DFT results

(Mg, Zr) co-doped layered hexagonal GaN with 25% Mg and 25% Zr on the cation sites, layers held flat, stress-free, one quasi-random Ga24Mg12Zr12N48 cell; r²SCAN+rVV10 (remark: not checked against measurements); cell parameter a 3.504 angstrom; lattice constant c 4.558 angstrom
P21/c Hf₀.₅Zr₀.₅O₂ with 3.12% of the cations replaced by Sr, charge-balanced by O vacancies at 1.56% site concentration, clamped to the polar phase's (001) plane at +1% biaxial strain, in its own lowest orientation, one quasi-random Zr16Hf15SrO63 cell; r²SCAN+rVV10 (remark: not checked against measurements); average low-frequency dielectric constant at constant strain 19.3; zero-frequency out-of-plane permittivity, strain-clamped, with the long axis along the film normal and an in-plane twofold axis 16.1; average ion-clamped dielectric constant ε_∞ 4.71; lowest principal clamped static permittivity ε^S 15.8; intermediate principal static dielectric constant at constant strain 20.9; largest principal low-frequency dielectric constant, clamped (fixed strain) 21.2
F-terminated m-HfO₂(-111) (18.3 F nm⁻²), ligand transfer F* + HCl → Cl* + HF, which hands Cl to a top Hf atom (originally bonded to 5 F and 3 O), 1.31 nm² cell; RPBE//r²SCAN+rVV10 (remark: not checked against measurements; the ligand ends on another atom; the starting site has a lower form; the surface is metastable, as it has a lower form); reaction energy at infinite separation of both reactants and products 0.64 eV
Ni(CH3N(CH2)CH2CH(CH3)O) adsorbed on Ni(111); r²SCAN+rVV10//rev-vdW-DF2 (remark: the same calculation in rev-vdW-DF2 missed its lab check); reaction energy of formation from solid nickel and the gases CH₄, NH₃, H₂O and H₂ 4.83 eV
HfSi (hafnium monosilicide) in Pnma, 0.2 at.% excess Hf; r²SCAN + transition-state theory with r²SCAN vibrations (remark: this method missed its lab check on diffusion in compounds; a lower path may exist); local Arrhenius slope −k_B ∂ln D/∂(1/T) at 300 °C for net-transport, non-tracer D of whole formula units along b 1.93 eV; log10[D_f.u. (cm² s⁻¹)] for net mass transport, not tracer diffusion, at 100 °C, ∥ b -31.6; log10[D_f.u. (cm² s⁻¹)] for net mass transport, not tracer diffusion, at 300 °C, ∥ b -22.4; log10[D_f.u. (cm² s⁻¹)] for net mass transport, not tracer diffusion, at 400 °C, ∥ b -19.9; pre-exponential factor of the net-transport (non-tracer) diffusion coefficient of whole formula units along the b axis 3e-06 cm²/s; activation volume of the effective mass-transport diffusion coefficient of complete formula units, non-tracer, ∥ b 0.23 atomic volumes
amorphous InGaZnO₄ (a-InGaZnO₄), O atom (bonded to 1 In and 2 Ga; 3.97 Å from the defect) at an O vacancy holding one H (charge -1; as H on metal; the missing O was bonded to 3 In and 1 Zn; nearest metals Zn at 1.7 Å, In at 2.0 Å, In at 2.3 Å, In at 2.3 Å and Zn at 3.0 Å); HSE06 on r²SCAN geometries (remark: such values missed their lab check; a learned potential made the glass; it may ionize in a larger cell; metals trap two of the electrons, and in HSE06 such forms are almost never as stable as charge +1); ¹⁷O quadrupolar coupling constant C_Q 4.02 MHz
amorphous SiO₂ with 4.1 OH per 100 Å² of surface, bis(cyclopentadienyl)dihydridomolybdenum adsorbed on a full inhibitor layer of (dimethylamino)trimethylsilane (bound by SiMe3(NMe2) + H* → SiC3H9* + C2H7N; 2.8 per nm²), 1.45 nm² cell, gas at 10 Pa; transition-state theory on r²SCAN+rVV10 (remark: not checked against measurements; one patch of a glass that a learned potential made; the slab has a lower form; with estimated vibrations); log10 of the equilibrium site occupancy (fraction of sites) by the intact molecule at 250 °C, neglecting reactions -8.3
bare TiN(100) surface, reaction IMe → C5H7N2* + H* (by C-H scission, on the surface's metal atoms; IMe = 1,3-dimethylimidazol-2-ylidene), 1.16 nm² cell; r²SCAN+rVV10 (remark: this method missed its lab check on barriers); energy barrier with respect to the adsorbed state 1.51 eV; transition-state energy referenced to the reactants at infinite separation -0.07 eV
a-Si:H (10% H, H₁₂Si₁₀₈ cell), reaction Si-Si + NH3 → Si-NH2 + H-Si of one molecule with one Si-Si bond, at one 2.49 Å bond picked for a low transition state, with the attacked Si bonded to 4 Si, and the leaving Si to 4 Si at angles of 82°, 111° and 132° to the bond, in the product; r²SCAN+rVV10 (remark: a learned potential made the glass); Bader charge on Si at the site of attack 0.84 e; net Bader charge on the departing Si 0.53 e; Bader charge of the molecule-derived N -1.60 e; transferred-H Bader charge -0.64 e
c-elemental silicon, vanadium interstitial, charge +1, spin 2, about D2d symmetry, nucleus: Si with 4 Si at 2.35 to 2.36 Å, 5.95 Å from the atom with the most spin, mean of 8 alike; r²SCAN on HSE06 geometries (remark: the ground state is unsure; the isotropic part lacks core polarization); Si-29 contact hyperfine constant -3.75 MHz; silicon-29 dipolar hyperfine coupling constant (A∥ − A_iso)/2 -0.20 MHz
In-Ga-Zn oxide (amorphous, 1:3:6 metal atomic ratio), Zn atom (neighbours O at 1.97, 1.97, 1.99 and 2.08 Å; nearest metal Zn at 3.09 Å; 4.59 Å from the defect) at an O vacancy (charge +1; the missing O was bonded to 2 Ga and 2 Zn; nearest metals Ga at 1.9 Å, Zn at 2.4 Å, Zn at 2.4 Å, Ga at 2.7 Å and Ga at 3.5 Å); LAK on r²SCAN geometries (remark: not checked against measurements; a learned potential made the glass; the isotropic part lacks core polarization; this form is never the stable one in HSE06); ⁶⁷Zn Fermi contact coupling constant 6.4 MHz; smallest-magnitude principal value of the ⁶⁷Zn hyperfine tensor 5.6 MHz; intermediate-magnitude principal component of the zinc-67 hyperfine interaction 6.1 MHz; ⁶⁷Zn hyperfine principal value (largest in magnitude) 7.4 MHz
bare ruthenium(0001), reaction Ru(tmm)(CO)3 → C7H5O3Ru* + H* (by C-H scission; Ru(tmm)(CO)3 = tricarbonyl(trimethylenemethane)ruthenium) at a full inhibitor layer of methanethiol (bound by MeSH → CH3S* + ½ H2; 6.3 per nm²), less one molecule per cell,, 1.57 nm² cell, gas at 10 Pa; transition-state theory on optB88-vdW//r²SCAN+rVV10 (remark: not checked against measurements; an unconfirmed saddle; the inhibitors move aside, over an unknown barrier; with estimated vibrations); Arrhenius activation energy E_a with the adsorbed state as initial state, T = 250 °C 0.95 eV; common logarithm of the forward reaction rate coefficient (per second, from the adsorbed state) at 250 °C 3.3; log10 of the reactive uptake coefficient at 250 °C -8.7
AlMe3 adsorbed on amorphous Al2O3 with 7.2 F per nm², coverage 0.90 per nm², reacted: split into AlC2H6 (on F) and CH3 (on Al), 1 Al-C bond opened; ωB97M-V//r²SCAN+rVV10 (remark: not checked against measurements; one small patch, and a learned potential made the glass; counts from the monomer, though the vapour can be largely dimers; the surface is metastable, as it has a lower form; other products may be lower); adsorption energy with surface reaction, referenced to the gas-phase molecule (exothermic negative) -2.06 eV
Al₃Nb (niobium trialuminide) in I4/mmm, antisite aluminum on the niobium sublattice, D022 structure; r²SCAN + defect scattering theory (remark: not checked against measurements; only the initial slope, as a whole at.% may add far less; may not be converged with the cell's size); orientationally averaged specific residual resistivity (dilute limit) 250 μΩ cm per at.%; Δρ_0,a/c in the dilute limit 289 μΩ cm per at.%; c-axis residual resistivity per atomic percent in the dilute limit 173 μΩ cm per at.%
elementary step SiH₃N(CH₃)₂* → N(CH₃)₂* + SiH₃* on CoSi(100) with mixed Co/Si termination; optB88-vdW//rev-vdW-DF2 (remark: the same calculation in rev-vdW-DF2 missed its lab check; it probably has a faster way to split); barrier height from the adsorbed reactant to the transition state 1.03 eV; E_TS relative to the gas-phase reactant -0.94 eV
CuAl₂ (copper dialuminide) in I4/mcm, phosphorus diffusing interstitially, in the fastest direction, along [001], under 1 bar each of PH3 and H2, as if the solution stayed dilute and no compound formed; RPBE + harmonic transition-state theory on rescaled r²SCAN geometries and vibrations (remark: not checked against measurements); log10 permeability in atoms/(m·s) at 100 °C 5.7; log10 permeability in atoms/(m·s) at 400 °C 13.5; log10 permeability in atoms/(m·s) at 800 °C 17.2
V_O in a-In-Ga-Zn-O (In:Ga:Zn = 3:1:1), 168-atom sample no. 6; HSE06 + transition-state theory with r²SCAN prefactors (remark: a learned potential made the glass; not checked against measurements); activation energy for defect diffusion (charge +2, 100–400 °C) 1.78 eV; log10 of the diffusion pre-exponential factor D_0 in cm²/s, charge state +2, 100 to 400 °C 0.7
vacuum-separated Hf₀.₅Zr₀.₅O₂ (001) slab containing 6 cation planes and constructed from the non-centrosymmetric orthorhombic structure (space group Pca2_1), polar axis c, Hf and Zr in alternate planes, at +1.5% biaxial strain, with 1 × (OH⁻ added on the positive face and H⁺ added on the negative face) per 27 Å² cell; r²SCAN+rVV10 (remark: not checked against measurements); cation interlayer relaxation Δd_1,2 vs. bulk (counted from the P+ surface) -4.7 %; cation interlayer relaxation Δd_2,3 vs. bulk (counted from the P+ surface) -0.9 %; cation interlayer relaxation Δd_3,4 vs. bulk (counted from the P+ surface) -0.8 %; cation interlayer relaxation Δd_4,5 vs. bulk (counted from the P+ surface) 0.6 %; cation interlayer relaxation Δd_5,6 vs. bulk (counted from the P+ surface) -1.6 %
Zn_Rh in RhAl(110) (Al/Rh-terminated, site depth 2.3 Å); rev-vdW-DF2; vertical offset of Zn above the highest atoms of the clean substrate -2.04 angstrom; off-center displacement of Zn 0.21 angstrom; closest zinc–aluminum contact distance 2.65 angstrom; closest zinc–rhodium contact distance 2.74 angstrom; Bader charge of the zinc atom -0.20 e; maximum host-atom displacement 0.26 angstrom
Ru(EtCp)2 adsorbed on fluorinated wurtzite ZnO(10-10), with 11.9 F per nm², coverage 0.50 per nm², intact; r²SCAN+rVV10 (remark: the surface is metastable, as it has a lower form; a bond of the surface opens); minimum Ru-Zn distance between adsorbate Ru and surface Zn 2.56 angstrom; largest Δd(Ru-C) on adsorption 0.056 angstrom
reaction of adsorbed TiBr₄ with adsorbed AlH₃ to give adsorbed AlH₃Br and adsorbed TiBr₃ on Al-terminated γ-TiAl(110); harmonic transition-state theory on rev-vdW-DF2 (remark: this method missed its lab check on barriers; a bond is so stretched that an adsorbate may be little more than its pieces; a lower path, on which other bonds change too, may exist); log10 of the backward rate constant in site⁻¹ s⁻¹ at 300 °C and unit coverages 1.3
COOH* → CO* + OH* on Si-terminated Mo₅Si₃(110); rev-vdW-DF2 (remark: this method missed its lab check); barrier height from the adsorbed reactant to the transition state 0.43 eV
hydrogenated amorphous silicon carbonitride (SiCN:H) with 39% H (modelled as Si36N22C28H54), reaction Si-H + HF → Si-F + H2 of one molecule with one Si-H bond, lowest found in a search over such bonds; rev-vdW-DF2 on r²SCAN+rVV10 geometries (remark: the same calculation in r2SCAN+rVV10 missed its lab check on reaction energies; the glass is a bond-switching model); E_products − E_reactants (free molecule and empty glass as reactants, byproduct removed to the gas phase) -1.51 eV
amorphous In₂O₃ (a-In₂O₃), O atom (bonded to 4 In; 3.23 Å from the defect) at an O vacancy holding two H (charge 0; as two H on metals; the missing O was bonded to 4 In; nearest metals In at 2.0 Å, In at 2.1 Å, In at 2.9 Å, In at 3.2 Å and In at 3.6 Å); DFT (r2SCAN) (remark: such values missed their lab check; a learned potential made the glass; the structure isn't a minimum in HSE06); ¹⁷O quadrupolar coupling constant C_Q 2.34 MHz; asymmetry η_Q of the quadrupole coupling tensor 0.47
gas-phase reaction Hf(OEt)4 + NH3 → Hf(NH2)(OEt)3 + EtOH; ωB97M(2)//PBE0-D3(BJ) (remark: not checked against measurements); 298 K reaction enthalpy 74.4 kJ/mol
gaseous CH2OMe⁺, singlet, cation of: methoxymethyl radical; ωB97X-D3(BJ); ZPVE 1.884 eV; smallest harmonic wavenumber 147 cm⁻¹; highest harmonic frequency 3238 cm⁻¹
CCCCC on Rh(111); rev-vdW-DF2; nearest surface Rh distance from adsorbate C 2.01 angstrom; longest intra-adsorbate C-C bond length 1.37 angstrom
zincblende gallium(III) arsenide, bismuth substituting for arsenic; DD-RSH-CAM (remark: this charge state isn't settled); nearest-neighbour Bi–Ga distance, charge state +1 2.63 angstrom; Bi dopant offset from the lattice site at q = +1 0.02 angstrom
(0001) face of beta-Si₃N₄ carrying 6.0 OH and 6.0 NH groups per square nanometer, etch step (*N)2(*NH)Si(OH) + HF(g) → (*N)2SiF(OH)···*NH2 (HF adding across the Si-N back bond (to *NH)), 1.50 nm² cell; r²SCAN+rVV10 (remark: not checked against measurements; the surface is metastable, as it has a lower form); adsorption energy E_ads before reaction (negative = exothermic) -0.59 eV; product energy relative to the separated reactants 0.31 eV
one Cu adatom on free-standing monolayer h-BN with a four-atom hole (one N and its three neighbours) whose 6 rim atoms each carry one H; r²SCAN+rVV10 (remark: this method missed its lab check); maximum binding energy over all sites, relative to the free atom (positive = bound) 0.66 eV; penetration transition-state energy vs. free atom -0.01 eV; formation energy at the most stable site, referenced to bulk Cu 3.47 eV; transition-state energy for passing through the sheet, relative to bulk Cu 4.13 eV; energy at the most stable site relative to an adatom on the pristine sheet -0.08 eV; E_TS for penetration vs. adatom on the pristine sheet 0.57 eV
O at an interstitial site in amorphous In-Ga oxide (In:Ga = 2:1 at. ratio), at a site where it rests at charge 0 as a peroxide ion, with O bonded to In at 2.26 Å, In at 2.35 Å, and O bonded to Ga at 1.93 Å, In at 2.21 Å, In at 2.40 Å, Fermi level at the conduction band minimum, against ½O2; HISS (remark: a learned potential made the glass; not checked against measurements, and a related check on crystals missed; one site in one model); energy of formation for charge state 0 1.28 eV
Heusler CuAuZn₂, r2SCAN structure; PBEsol + Boltzmann transport with a constant mean free path (remark: not checked against measurements; the lattice has imaginary phonons at 295 K in one or more functionals); relative resistivity change in a transverse magnetic field (orbital effect, averaged over three axes, B times mean free path of 100 T nm) 0.52 %; relative resistivity change in a transverse magnetic field (orbital effect, averaged over three axes, B times mean free path of 1000 T nm) 18 %; longitudinal orbital MR ratio [ρ(B) − ρ(0)]/ρ(0) at Bℓ = 100 T nm, three-axis mean 0.24 %; longitudinal orbital MR ratio [ρ(B) − ρ(0)]/ρ(0) at Bℓ = 1000 T nm, three-axis mean 8.9 %